Calculated properties

Q: What does AK13 give for chalcopyrite CdSnP$_2$ (space group I$\bar{4}$2d)?
A: The calculated max. energy gap near E$_F$ is 1.323 eV and the calculated highest occupied to lowest unoccupied eigenvalue gap is 1.323 eV.
As measured, it has a band gap of 1.17 eV (chalcopyrite, direct, lowest interband transition A).

Task: estimate the hybrid DFT (HSE06) result for a Mn atom occupying a Cu lattice site (Mn$_\text{Cu}$) in delafossite YCuO$_2$ (space group R$\bar{3}$m) (1 out of 7).
Answer: substitution energy -0.33 eV

Q: What does r2SCAN0 give for RbTbS$_2$ (space group R$\bar{3}$m)?
A: The highest spin moment of any atom is 5.884 μB.

Task: estimate the hybrid DFT (HSE06) result for the LaNiGe$_3$(1 0 0) surface (space group I4mm) (4.4 Å slab).
Answer: work function Φ 4.28 eV

Task: estimate the r2SCAN0 result for a Bi atom occupying a Mo lattice site (Bi$_\text{Mo}$) in HfMoO$_4$ (space group I4$_1$/amd) (1 out of 4).
Answer: calculated max. energy gap near E$_F$ 2.452 eV, calculated highest occupied to lowest unoccupied eigenvalue gap 0.000 eV, total spin magnetic moment of the cell 5 μB and highest spin moment of any atom 1.369 μB

Q: What does HSE12 give for a sheet of InRhF6 (space group C2/m) (1 layer)?
A: The conduction band minimum below the vacuum level is 4.72 eV.

Task: estimate the DFT (LDA) result for Y$_4$Ni$_2$AlGa (space group P4/mmm).
Answer: density of states N(E) averaged over approximately E$_F$ ± 0.4 eV 0.661 states/eV per atom

Task: estimate the r2SCAN+D3(BJ)-ATM result for a two-dimensional structure of W$_3$Mo$_2$S$_{10}$ (space group Cm) (2-layer).
Answer: calculated minimum direct band gap 1.774 eV